Q: What does r2SCAN with semicore states give for an O atom (bonded to 2 In and 2 Zn at 1.92 to 2.12 Å) in a-InGaZnO (In:Ga:Zn = 2:1:3) (melt-quench model no. 3, without defects) (remark: such values missed their lab check; a learned potential made the glass)?
A: The quadrupole coupling C_Q of ¹⁷O is 3.76 MHz.

Task: estimate the DFT-r2SCAN result for an O atom (of a hydroxyl; neighbours In at 2.15 Å (which has 5 O), In at 2.23 Å (5 O), In at 2.44 Å (6 O); H at 0.983 Å; 0.98 Å from the defect) at interstitial H (charge +1; as a hydroxyl; nearest metals In at 2.6 Å, In at 2.8 Å, In at 2.9 Å, In at 2.9 Å and In at 3.1 Å) in amorphous In-Zn-O with In:Zn = 5:1 (remark: such values missed their lab check; a learned potential made the glass).
Answer: quadrupole coupling C_Q of ¹⁷O -5.94 MHz and field-gradient asymmetry η 0.47

Q: What does LAK on r2SCAN geometries give for an O atom (bonded to 4 In; 2.69 Å from the defect) at an O vacancy holding one H (charge +1; as H on metal; the missing O was bonded to 4 In; nearest metals In at 2.0 Å, In at 2.1 Å, In at 2.2 Å, In at 2.9 Å and In at 3.5 Å) in amorphous In2O3 (remark: such values missed their lab check; a learned potential made the glass)?
A: The quadrupole coupling C_Q of ¹⁷O is 2.89 MHz.

Task: estimate the LAK on r2SCAN geometries result for an O atom (bonded to 3 In and 1 Zn; 3.86 Å from the defect) at an O vacancy with one H 3.8 Å away (charge -1; as H on metal; the missing O was bonded to 3 In and 1 Zn; the metals nearest to the vacant site are Zn at 1.8 Å, In at 1.8 Å, In at 2.2 Å, Zn at 2.9 Å and In at 3.2 Å) in amorphous In-Zn-O with In:Zn = 2:1 (remark: such values missed their lab check; a learned potential made the glass; it may ionize in a larger cell; metals trap two of the electrons, and in HSE06 such forms are almost never as stable as charge +1).
Answer: quadrupole coupling C_Q of ¹⁷O -1.13 MHz